r2SCAN gives scandium niobate (ScNbO4) in C2/m a shear modulus of elasticity of 54 GPa and a Young's modulus E of 147 GPa.

r²SCAN+rVV10 predicts that Y2ScH3Te3 in P-6m2 has a shear modulus of elasticity of 56 GPa and a Young's modulus E of 135 GPa.

PBE gives ErIr2Si2 in P4/nmm a shear modulus of elasticity of 62.1 GPa and a Young's modulus E of 168 GPa.

r2SCAN predicts that LuZnSi in P63/mmc has a shear modulus of elasticity of 65 GPa and a Young's modulus E of 159 GPa.

r2SCAN gives YbAcBe2Si2 in P63/mmc a shear modulus of elasticity of 67 GPa and a Young's modulus E of 154 GPa.

r2SCAN gives EuZnSn in P63/mmc a shear modulus of elasticity of 31.9 GPa and a Young's modulus E of 77 GPa.

r2SCAN predicts that KAgBi in P-6m2 has a shear modulus of elasticity of 18 GPa and a Young's modulus E of 45 GPa.

r2SCAN predicts that Na2PdC2 in P-3m1 has a shear modulus of elasticity of 21 GPa and a Young's modulus E of 56 GPa.